Simulation summary

With DFT (LDA), we obtain for a SnSi₂CGe₂(100) slab (Imm2, orthorhombic) (7.2 Å thick layer) a calculated VBM–CBM gap of 0.00 eV.

Calculations on an ordered In₀.₅Al₀.₅P₀.₅As₀.₅(112̄0) slab (P3m1, trigonal) (4.1 Å thick layer) with WC yield a calculated VBM–CBM gap of 1.99 eV.

Calculations on a 2D sheet of ordered Sn₀.₅Ge₀.₅Se₀.₂₅S₁.₇₅ with HSE03 yield a calculated VBM–CBM gap of 1.44 eV.

In the lab, bulk GaP (zincblende, F-43m) shows a band gap of 2.25 eV (300 K). With PBEsol+SOC, we obtain for the (110) surface of zinc-blende GaP (F-43m) (15.6 Å film) a calculated VBM–CBM gap of 1.08 eV.

Experiment gives bulk Pd (Fm-3m) a band gap of 0 eV (a metal, no gap). With AM05, we obtain for the (110) surface of Pd (Fm-3m) (12.5 Å film) a calculated VBM–CBM gap of 0.00 eV.

Calculations on a PbSnSeTe(112̄0) slab (R3m, rhombohedral) (6.6 Å thick layer) with HSEsol yield a calculated VBM–CBM gap of 0.65 eV.

Calculations on a ThAg₂(112̄0) slab (P6/mmm, hexagonal) (7.2 Å thick layer) with DFT (r2SCAN) yield a calculated VBM–CBM gap of 0.00 eV.

Calculations on a slab model of the (110) surface of SrTe (roughly 9 Å in thickness, outermost Sr sites occupied by Pb) with DFT (r2SCAN) yield a calculated VBM–CBM gap of 1.06 eV.

In experiments on InSe (γ), the band gap is 1.25 eV (direct, bulk). With PW91, we obtain for InSe (Pnnm, orthorhombic) a calculated VBM–CBM gap of 0.31 eV.

As measured, In0.4Ga0.6As (alloy, F-43m) has a band gap of 0.9 eV (polycrystal, direct, n-type, extrapolated to 0 K, optical absorption). With HSE06@PBE, we obtain for ordered In₀.₄Ga₀.₆As (C2, monoclinic) a calculated VBM–CBM gap of 0.78 eV.

In the lab, bulk In2S3 (I41/amd) shows a band gap of 2.1 eV. With PBEsol+D3(BJ), we obtain for an ε-In₂S₃(0001) slab (6.0 Å thick layer) a calculated VBM–CBM gap of 1.16 eV.

Calculations on an ordered Si₀.₅Ge₀.₅O₂(100) slab (P2₁, monoclinic) (4.4 Å thick layer) with DFT-PBEsol yield a calculated VBM–CBM gap of 3.91 eV.